Computed values

orthorhombic IrRb3O5 (Cmcm, No. 63) by r2SCAN -> modulus of elasticity in shear 17 GPa, tensile modulus 44 GPa